Within GGA-PBEsol, a BaZrO3-based perovskite alloy with 1 Na on the Ba sublattice and 1 F on the O sublattice per 8 formula units (most favourable arrangement found, vanishing stress tensor, Amm2, pseudocubic setting with a ≤ b ≤ c) (remark: not checked against measurements; its symmetry isn't settled; includes local shifts around the defects) is found to have an average polar shift of Zr in the a direction of 0.001 Å, a mean Zr polar displacement along the b axis of 0.001 Å and a mean polar off-centring of zirconium along the c axis of 0.000 Å. Within GGA-PBEsol, perovskite BaZrO3 with 2 substitutional Y_Zr and 1 V_O in 8 formula units (most stable configuration found, relaxed to zero stress, Pmm2, a_pc ≤ b_pc ≤ c_pc) (remark: not checked against measurements; includes local shifts around the defects) is found to have an average polar shift of Zr in the a direction of 0.000 Å, a mean Zr polar displacement along the b axis of 0.027 Å and a mean polar off-centring of zirconium along the c axis of 0.000 Å.